Formula, Space group, Method, Result
RbTl4F5, I4/m, HSEsol, total magnetic moment per atom 0.0 μ_B/atom
SrGa2S4, I-4, vdW-DF3-opt2, density ρ 3.54 g cm⁻³; energy relative to the most stable decomposition products 58 meV atom⁻¹